Calculated properties

LDA gives the (001) surface of RhSn (space group P213) (5.1 Å film) a workfunction of 4.7 eV.
PBE+D3(BJ) gives a sheet of lead fluoride (PbF4) (space group I4/mmm) (1 layer) an electron affinity (EA) of 8.0 eV.